Computed values

| formula | theory | remark | forward barrier from the local minimum just before the transition state [eV] | reverse barrier from the local minimum just after the transition state [eV] |
|---|---|---|---|---|
| the reaction CCHCHCHCC* → CCHCHCHC* + C* on RuAl(110) | non-spin-polarized r²SCAN+rVV10//rev-vdW-DF2 | the same calculation in rev-vdW-DF2 missed its lab check; these minima needn't be the lowest | 0.408 | 1.096 |
| dissociation of adsorbed SiCl₂CH₂CHCH₂ to adsorbed CH₂CHCH₂ and SiCl₂ on CoSi₂(110) | non-spin-polarized r²SCAN+rVV10//rev-vdW-DF2 | the same calculation in rev-vdW-DF2 missed its lab check; these minima needn't be the lowest | 0.876 | 0.029 |
| reaction Al(N(CH3)2)I* → Al(N(CH3)2)* + I* on θ-CuAl2(101) | non-spin-polarized r²SCAN+rVV10//rev-vdW-DF2 | the same calculation in rev-vdW-DF2 missed its lab check; these minima needn't be the lowest | 0.410 | 0.247 |